crystal & symmetry & functional & plasma frequency [eV] & rms Fermi velocity [×10⁵ m/s] & resistivity times mean free path [×10⁻¹⁶ Ω m²] & lowest plasma frequency [eV] & highest plasma frequency [eV] & resistivity times mean free path along best axis [×10⁻¹⁶ Ω m²] \\
\hline
ScHfP2 & I41/amd & r2SCAN meta-GGA & 5.16 & 7.24 & 14.4 & 4.48 & 5.46 & 13.4 \\
Al2Cu9Nd & I41/amd, tetragonal & r2SCAN meta-GGA & 4.29 & 4.36 & 12.9 & 4.27 & 4.31 & 12.5 \\
Co2Sn13 & P-1 & r2SCAN meta-GGA & 3.14 & 5.15 & 28.3 & 2.03 & 4.01 & 18.7 \\
AuHoGe & P63mc, hexagonal & r2SCAN meta-GGA & 1.18 & 3.07 & 155 & 0.81 & 1.32 & 127 \\